Simulation summary

Bi2SnF8 (C2/m) | DFT-r2SCAN | E_form: -2.48 eV atom⁻¹
orthorhombic Y2Co3 (No. 64) | DFT-r2SCAN | E_form: -0.11 eV atom⁻¹